Calculated properties

An O atom (in C13H17HfO4; bonded to C and Hf; accepting an H bond from O) of the adsorbed product of the step O-Hf(MeCp)2(OMe)* + O3 → O-Hf(MeCp)(OMe)(MeCpO3)* (earlier: Hf(MeCp)2Me(OMe) binds at O-H and loses Me as CH4) on α-cristobalite SiO₂(101) with 4.9 Q³ silanols/nm² (adsorption density 0.61 nm⁻²) was studied in HSE06 ΔSCF on r2SCAN+rVV10 geometries (remark: not checked against measurements; the product may have lower forms), where its core-level O 1s binding-energy shift (relative to O bonded to C and Hf in gaseous Hf(MeCp)2Me(OMe)) equals 1.07 eV. A Zr-site vacancy (VZr) in tetragonal ZrSiO₄ [I4₁/amd] (charge -2, atom: O with 1 O at 1.49 Å and 1 Si at 1.70 Å, 1.9 Å from the defect) was studied in HSE06 ΔSCF on r2SCAN geometries (remark: such values missed their lab check), where its core-level O 1s binding-energy shift (relative to the perfect crystal) equals 1.74 eV. An O atom (bonded to 3 Zr at 2.05 to 2.17 Å; 2.3 Å from the defect's centre; 0.8 Å into the amorphous ZrO2 from the interface) at interstitial H (charge -1; 0.1 Å into the amorphous Al2O3 from the interface) in a stack of amorphous ZrO₂ film on amorphous Al₂O₃ was studied in r2SCAN ΔSCF on HSE06 geometries (remark: atoms' shifts narrowly missed their lab check; one small model of the interface), where its core-level O 1s binding-energy shift (relative to the mean line inside the amorphous ZrO2 without the defect) equals -0.14 eV. Within PBEsol ΔSCF on HSE06 geometries, an O atom (bonded to 2 Si at 1.61 to 1.62 Å with an angle of 122°; 5.9 Å into the amorphous SiO2 from the interface) in a stack of simulation model 2 of a non-crystalline SiO₂ layer over non-crystalline InGaZnO₄ (remark: atoms' shifts narrowly missed their lab check; one small model of the interface; includes this model's interface dipole) is found to have a core-level O 1s binding-energy shift (relative to the mean line inside the amorphous InGaZnO4) of 1.58 eV, an initial-state part of the O 1s shift (relative to the mean line inside the amorphous InGaZnO4) of -0.31 eV and a final-state (screening) part of the O 1s shift (relative to the mean line inside the amorphous InGaZnO4) of 1.89 eV. An oxygen divacancy (VO–VO) in rutile GeO₂ (charge 0, atom: O with 2 Ge at 1.81 to 1.82 Å, 2.8 Å from the defect) was studied in HSE06 ΔSCF on r2SCAN geometries (remark: such values missed their lab check), where its core-level O 1s binding-energy shift (relative to the perfect crystal) equals -1.13 eV. An O atom (bonded to 1 Si at 1.67 Å and 2 Hf at 2.12 to 2.32 Å; 3.0 Å from the defect's centre; 0.5 Å into the monoclinic HfO2 from the interface) at an O vacancy (charge 0; 1.8 Å into the monoclinic HfO2 from the interface) in a stack of m-HfO₂(001)/a-SiO₂ heterostructure was studied in HSE06 ΔSCF (remark: atoms' shifts narrowly missed their lab check; one small model of the interface), where its core-level O 1s binding-energy shift (relative to the same atom without the defect) equals -0.06 eV. Within r2SCAN ΔSCF on HSE06 geometries, an O atom (bonded to 3 Zr at 1.95 to 2.26 Å; 0.1 Å into the amorphous SiO2 from the SiO2/ZrO2 interface nearest the channel's lower face) in a stack of ZrO2/SiO2 on Si(001) (remark: atoms' shifts narrowly missed their lab check; one small model of the interface; a final state kept from drawing electrons into an empty level) is found to have a core-level O 1s binding-energy shift (relative to the mean line inside the amorphous SiO2 on the channel's upper face) of -1.29 eV. Within LAK ΔSCF on r2SCAN geometries, an O atom (of a hydroxyl; neighbours Zn at 1.93 Å (which has 4 O), In at 2.13 Å (6 O), In at 2.29 Å (5 O); H at 1.044 Å; 1.04 Å from the defect) at interstitial H (charge -1; as a hydroxyl; nearest metals Zn at 2.3 Å, Ga at 2.4 Å, Ga at 2.4 Å, In at 2.8 Å and In at 2.9 Å) in amorphous phase of In-Ga-Zn-O with 2:2:1 cation stoichiometry (remark: a learned potential made the glass; it may ionize in a larger cell; metals trap two of the electrons, and in HSE06 such forms are almost never as stable as charge +1; without the cell's charged background, about 0.2 eV higher per unit of positive charge) is found to have a core-level O 1s binding-energy shift (relative to its element's mean in the defect-free film) of 0.13 eV. Within r2SCAN ΔSCF, an O atom (of a hydroxyl; neighbours Zn at 1.95 Å (which has 4 O), In at 2.11 Å (6 O), In at 2.41 Å (6 O); H at 0.979 Å; 0.98 Å from the defect) at interstitial H (charge +1; as a hydroxyl; nearest metals Zn at 2.3 Å, Zn at 2.5 Å, In at 2.5 Å, In at 2.6 Å and In at 2.8 Å) in amorphous-phase InGaZnO₄ (remark: a learned potential made the glass; without the cell's charged background, about 0.2 eV higher per unit of positive charge) is found to have a core-level O 1s binding-energy shift (relative to its element's mean in the defect-free film) of 1.07 eV. Within r2SCAN ΔSCF, a defect pair of Sn on the Zn site and F on the O site (SnZn–FO) in wurtzite ZnO [P6₃mc] (charge +1, atom: O with 3 Zn at 1.99 to 2.03 Å and 1 Sn at 2.09 Å, 2.1 Å from the defect) (remark: such values missed their lab check) is found to have a core-level O 1s binding-energy shift (relative to the perfect crystal) of 0.60 eV, an initial-state part of the O 1s shift (relative to the perfect crystal) of 0.81 eV and a final-state (screening) part of the O 1s shift (relative to the perfect crystal) of -0.21 eV. An O atom (in OH; bonded to H, and to Si of the surface) of reacted CF3COOH (split into OH (on Si) and C2F3O (on Ni and Si)) on clean NiSi(010) (Pnma setting, b the shortest axis) (adsorption density 0.89 nm⁻²) was studied in PBEsol ΔSCF on r2SCAN+rVV10 geometries (remark: not checked against measurements; the thin slab distorts; the surface is metastable, as it has a lower form; other products may be lower), where its core-level O 1s binding-energy shift (relative to O bonded to H and C in gaseous CF3COOH, after adding the adsorbate-free surface's work function) equals -5.27 eV. An O atom (of a hydroxyl; neighbours Zn at 2.05 Å (which has 4 O), Zn at 2.06 Å (3 O), Zn at 2.22 Å (4 O); H at 0.975 Å; 0.98 Å from the defect) at an O vacancy holding two H (charge +2; as one H on metal and a hydroxyl; the missing O was bonded to 4 Zn; nearest metals Zn at 2.1 Å, Zn at 2.2 Å, Zn at 2.3 Å, Zn at 2.8 Å and Zn at 3.7 Å) in amorphous gallium zinc oxide with an atomic Ga:Zn ratio of 1:5 was studied in HSE06 ΔSCF on r2SCAN geometries (remark: a learned potential made the glass; without the cell's charged background, about 0.2 eV higher per unit of positive charge), where its core-level O 1s binding-energy shift (relative to its element's mean in the defect-free film) equals 1.58 eV. A defect pair of the O self-interstitial and H in an interstitial position (Oᵢ–Hᵢ) in A-La₂O₃ (charge -1, on the O site with 6 La at 2.73 Å, atom: O with 1 H at 1.19 Å, 3 La at 2.28 to 2.36 Å and 2 O at 2.33 to 2.55 Å, part of the defect) was studied in HSE06 ΔSCF on r2SCAN geometries (remark: such values missed their lab check), where its core-level O 1s binding-energy shift (relative to the mean over O's sites in the perfect crystal) equals 0.10 eV. Within RPBE ΔSCF on r2SCAN+rVV10 geometries, an O atom (bonded to C, and to W of the surface) of intact adsorbed CO2 on bare W(110) slab (adsorption density 0.88 nm⁻²) (remark: not checked against measurements; at best metastable, as a reacted form is lower) is found to have a core-level O 1s binding-energy shift (relative to O bonded to C in gaseous CO2, after adding the adsorbate-free surface's work function) of -5.85 eV. An O atom (neighbours Ga at 1.81 Å (which has 4 O), Ga at 1.87 Å (4 O), Ga at 1.91 Å (4 O); 2.42 Å from the defect) at an O vacancy (charge +2; the missing O was bonded to 2 In and 2 Ga; nearest metals Ga at 2.3 Å, In at 2.3 Å, Ga at 2.6 Å, In at 2.6 Å and In at 3.4 Å) in amorphous phase of In-Ga-Zn-O with 4:2:3 cation stoichiometry was studied in LAK ΔSCF on r2SCAN geometries (remark: not checked against measurements; a learned potential made the glass; without the cell's charged background, about 0.2 eV higher per unit of positive charge), where its core-level O 1s binding-energy shift (relative to its element's mean in the defect-free film) equals 1.52 eV. An O atom (bonded to 4 Al at 1.81 to 1.99 Å; 3.9 Å from the defect's centre; 3.2 Å into the amorphous Al2O3 from the interface) at an O vacancy (charge +2; 5.8 Å into the amorphous Al2O3 from the interface) in a stack of Al₂O₃ on the cation-terminated In₀.₅Ga₀.₅As(001) surface was studied in HSE06 ΔSCF (remark: atoms' shifts narrowly missed their lab check; one small model of the interface; the alloy is an ordered stand-in; atoms move off their sites), where its core-level O 1s binding-energy shift (relative to the same atom without the defect) equals 1.45 eV. Within r2SCAN ΔSCF on HSE06 geometries, an O atom (bonded to 1 Si at 1.61 Å and 1 Al at 1.74 Å with an angle of 132°; 5.3 Å from the defect's centre; 0.5 Å into the amorphous Al2O3 from the interface) at an O vacancy (charge 0; 0.6 Å into the amorphous Al2O3 from the interface) in a stack of amorphous Al₂O₃ film on amorphous SiO₂ (remark: atoms' shifts narrowly missed their lab check; one small model of the interface) is found to have a core-level O 1s binding-energy shift (relative to the mean line inside the amorphous Al2O3 without the defect) of -0.05 eV. Pt on the Hf site (PtHf) in monoclinic ordered Hf₀.₅Zr₀.₅O₂ [Pc] (polar orthorhombic phase, Hf and Zr in alternate (001) planes, charge -2, atom: O with 1 Pt at 1.98 Å, 1 Hf at 2.07 Å and 1 Zr at 2.12 Å, 2.0 Å from the defect) was studied in HSE06 ΔSCF on r2SCAN geometries (remark: such values missed their lab check), where its core-level O 1s binding-energy shift (relative to the same site in the perfect crystal) equals -0.05 eV and its core-level O 1s binding-energy shift (relative to the mean over O's sites in the perfect crystal) equals -0.29 eV. An O atom (bonded to 2 Si at 1.62 to 1.72 Å with an angle of 144°; 3.4 Å from the defect's centre; 1.2 Å into the amorphous SiO2 from the Si/SiO2 interface at the channel's lower face) at a Si dangling bond (backed by three Si) (charge -1; 0.2 Å into the Si from the Si/SiO2 interface at the channel's lower face) in a stack of HfO2/nitrided SiO2 on Si(001) was studied in HSE06 ΔSCF (remark: atoms' shifts narrowly missed their lab check; one small model of the interface), where its core-level O 1s binding-energy shift (relative to the mean line inside the amorphous SiO2 on the channel's upper face without the defect) equals -0.73 eV. Within r2SCAN ΔSCF, an O atom (neighbours Ga at 1.85 Å (which has 4 O), Zn at 1.99 Å (4 O), In at 2.12 Å (6 O), In at 2.33 Å (5 O)) in amorphous In-Ga-Zn oxide (In:Ga:Zn = 2:1:1) (defect-free, quenched sample 5) (remark: not checked against measurements; a learned potential made the glass) is found to have a core-level O 1s binding-energy shift (relative to its element's mean in the defect-free film) of 0.31 eV. Within PBEsol ΔSCF on r2SCAN+rVV10 geometries, an O atom (bonded to S, and to Mo of the surface; one of 2 alike) of intact adsorbed MeSO3H on bare Mo(110) (coverage 0.89 per nm²) (remark: not checked against measurements; at best metastable, as a reacted form is lower) is found to have a core-level O 1s binding-energy shift (relative to O bonded to S in gaseous MeSO3H, after adding the adsorbate-free surface's work function) of -0.63 eV. Within PBEsol ΔSCF on HSE06 geometries, an O atom (bonded to 4 Hf at 2.07 to 2.28 Å; 4.4 Å into the amorphous HfO2 from the interface) in a stack of HfO₂/Ge(001) (remark: atoms' shifts narrowly missed their lab check; one small model of the interface) is found to have a core-level O 1s binding-energy shift (relative to the mean line inside the amorphous HfO2) of 0.25 eV, an initial-state part of the O 1s shift (relative to the mean line inside the amorphous HfO2) of 0.26 eV and a final-state (screening) part of the O 1s shift (relative to the mean line inside the amorphous HfO2) of -0.01 eV. Within LAK ΔSCF on r2SCAN geometries, an O atom (neighbours Zn at 1.93 Å (which has 3 O), Zn at 2.00 Å (4 O), In at 2.09 Å (5 O), In at 2.13 Å (6 O); 2.77 Å from the defect) at an O vacancy holding one H (charge +1; as H on metal; the missing O was bonded to 2 In and 2 Zn; nearest metals Zn at 1.8 Å, Zn at 2.3 Å, In at 2.5 Å, In at 2.6 Å and Zn at 2.8 Å) in amorphous indium zinc oxide with an atomic In:Zn ratio of 1:3 (remark: not checked against measurements; a learned potential made the glass; without the cell's charged background, about 0.2 eV higher per unit of positive charge) is found to have a core-level O 1s binding-energy shift (relative to its element's mean in the defect-free film) of -0.21 eV. An O atom (bonded to 2 Ti at 1.76 to 2.13 Å and 1 Hf at 2.09 Å; 3.1 Å from the defect's centre; 2.0 Å into the monoclinic HfO2(010) from the electrode's outer plane) at Si on Hf's site (3.4 Å into the monoclinic HfO2(010) from the electrode's outer plane) in a stack of monoclinic HfO₂(010) sandwiched between TiN(001) electrodes with an excess of 7.5 O atoms/nm² was studied in LAK ΔSCF on r2SCAN geometries (remark: atoms' shifts narrowly missed their lab check; one small model of the interface; the shift's zero is unsure by a few tenths of an eV), where its core-level O 1s binding-energy shift (relative to the mean line 3 to 5.5 Å from the metal in the monoclinic HfO2(010) without the defect) equals -0.85 eV.